DFT results

According to DFT-PBEsol, Mg6Cu16Si7 in Fm-3m has a heat of formation of -0.22 eV atom⁻¹.

At the DFT-r2SCAN level, Fe3S in I-4 shows a net spin moment of 2.10 μ_B/atom.

At the Boltzmann equation in r²SCAN level, MgAl2GeN4 in I-42m shows a ratio of largest to smallest principal lattice thermal conductivity at room temperature from the phonon Boltzmann equation at the r²SCAN level of 1.04, a lattice thermal conductivity along the least conductive direction at room temperature (BTE, r2SCAN) of 90.02 W/mK, an average frequency-normalised phonon broadening at room temperature at the r2SCAN level of 0.3 % and a Tr(κL)/3 at room temperature from DFT (r2SCAN) and the Boltzmann transport equation of 92.39 W/mK.

According to DFT-r2SCAN, Fe3NiP2 in P-62m has a modulus of rigidity (G) of 98 GPa and a modulus of elasticity of 249 GPa.